First-principles data

Q: What does ωB97M-V/SMD//B3LYP-D4 give for the first intermediate in the aqueous cleavage of the Si-F bond of Si(OH)2F-F by water (3 further explicit waters, in pure water, associative path; at this point: adduct)?
A: The Si-F Wiberg bond order (bond to the leaving group) is 0.59, the q<sub>IAO</sub>(central Si) is 1.98 e and the leaving-fluorine IAO charge is -0.60 e.

Task: estimate the ωB97M-V/SMD//B3LYP-D4 result for the third transition state in the aqueous cleavage of the Si-F bond of Si(OH)3-F by water (helped by F⁻) (3 further explicit waters, etchant at 1 mol/L, associative path; at this point: Si-F breaks and H transfer).
Answer: Si-F Wiberg bond order (bond to the leaving group) 0.23, q<sub>IAO</sub>(central Si) 1.91 e and leaving-fluorine IAO charge -0.69 e

Q: What does ωB97M-V/SMD//B3LYP-D4 give for solution-phase SiH(SiH<sub>3</sub>)<sub>2</sub>-F (in H2O) (before any attack on the bond shown by the dash)?
A: The Si-F Wiberg bond order (bond to the leaving group) is 0.59, the q<sub>IAO</sub>(central Si) is 0.74 e, the leaving-fluorine IAO charge is -0.60 e, the E(HOMO) is -9.706 eV and the energy of the lowest unoccupied molecular orbital (which may be diffuse) is 0.716 eV.

Q: What does ωB97M-V/SMD//B3LYP-D4 give for the second intermediate in the aqueous cleavage of the Si-F bond of Si(OH)F2-F by acid hydrolysis with H3O⁺ (3 further explicit waters, etchant at 1 mol/L, associative path; at this point: adduct)?
A: The Si-F Wiberg bond order (bond to the leaving group) is 0.52, the q<sub>IAO</sub>(central Si) is 2.03 e and the leaving-fluorine IAO charge is -0.65 e.